Calculated properties

[GGA-PBEsol] Co8InGaAl6 (Fmmm, No. 69): density of states within about 0.4 eV of the Fermi level = 0.573 states/eV per atom
[GFN1-xTB (tight binding)] NbW3S3Se5 (P3m1, No. 156) (remark: doubtful: it relaxed to a cell whose proportions differ from the given one's by over 8%): density of states within about 0.4 eV of the Fermi level = 0.381 states/eV per atom
[r²SCAN-L] Hf4Zr4Mo3WIr4 (P-43m, No. 215), under biaxial strain of +1.5% in the (001) plane: density of states within about 0.4 eV of the Fermi level = 0.834 states/eV per atom
[AM05+U] Ca3FeRuO8 (R3m, No. 160): density of states within about 0.4 eV of the Fermi level = 0.357 states/eV per atom, spin polarisation near the Fermi level = 32.47 %, largest spin moment on one atom = 3.808 μB
[LAK] Mo2WSi3C6 (P3m1, No. 156): density of states within about 0.4 eV of the Fermi level = 0.391 states/eV per atom
[r²SCAN] HfZr3P4 (P3m1): density of states within about 0.4 eV of the Fermi level = 0.297 states/eV per atom
[HSE06+D3(BJ)] Zr4S2Se5Te (P3m1), -1.5% biaxial strain in the (0001) plane: density of states within about 0.4 eV of the Fermi level = 0.142 states/eV per atom
[LDA] Au3In3S3Te2Se (Cm, No. 8): density of states within about 0.4 eV of the Fermi level = 0.316 states/eV per atom